Calculated properties

layered hexagonal (held flat) Al0.75Sc0.25N with Si on 6.25% of the cation sites and compensating vacancies on 2.08% of the cation sites, clamped to the wurtzite phase's (0001) plane at +1% biaxial strain, one quasi-random Al32Sc12Si3N48 cell by DFT-r2SCAN (remark: not checked against measurements) → film energy relative to the wurtzite-type film 234.4 meV per formula unit
GaN with 33.3% cation-site Lu doping in the layered-hexagonal (h-BN-type) phase, layers held planar, clamped to the wurtzite phase's (0001) plane at -1% biaxial strain, one quasi-random Ga32Lu16N48 cell by DFT-PBEsol (remark: not checked against measurements) → film energy relative to the wurtzite-type film 375.4 meV per formula unit
planar-constrained hexagonal h-AlN with 8.33% of the cations replaced by Ca and 8.33% by Hf, clamped to the wurtzite phase's (0001) plane at +3% biaxial strain, one quasi-random Al40Ca4Hf4N48 cell by DFT-PBEsol (remark: not checked against measurements) → film energy relative to the wurtzite-type film 143.1 meV per formula unit